When CoFe3Si4 in R3 ((0001) biaxial strain, ε∥ = +3.6%, ε⊥ = 0) is calculated with r2SCAN meta-GGA, the DOS near EF (about ±0.2 eV) is 0.467 states/eV per atom, the spin polarization ratio near the Fermi energy is -35.74 % and the maximum local spin moment is 1.402 μ_B. When Pt3Ti2 in Cmcm is calculated with PET-MAD-S 1.6 (machine-learned potential), the G_VRH is 51.54 GPa, the E_Hill is 140.5 GPa, the ν_VRH is 0.363, the longitudinal sound speed in the polycrystalline material is 4.077 km/s, the polycrystalline transverse sound velocity is 1.892 km/s and the Debye temperature ΘD from the average sound velocity is 253.3 K.